Computed values

LaLuTeO6 (space group P2_12_12_1, no. 19); r2SCAN; incompressibility: 118 GPa
Pt2TlSi (space group Pmmn); PBEsol; D_calc: 14.23 g/cm³; energy relative to competing phases: 77 meV atom⁻¹; density of states at the Fermi energy: 0.34 per eV per atom